Computed values

## surface decomposition of SiFI* to SiI* + F* on the Si termination of Mo₃Si(110)
harmonic transition-state theory on rev-vdW-DF2 results
remark: this method missed its lab check on barriers; a lower path, on which other bonds change too, may exist; the barrier may be too low, as DFT didn't follow the whole path
log₁₀ of the forward rate constant k_f (s⁻¹) at 200 °C: 1.7
log₁₀ of the forward rate constant k_f (s⁻¹) at 300 °C: 3.6
log₁₀ of the forward rate constant k_f (s⁻¹) at 400 °C: 5.0
log10(k_rev/s⁻¹) at 300 °C, per site at unit coverages: 5.9